Calculated properties

According to r²SCAN with spin–orbit coupling, struvite-type KMgAsO₄·6H₂O has a r2SCAN gap with the coupling of 4.78 eV.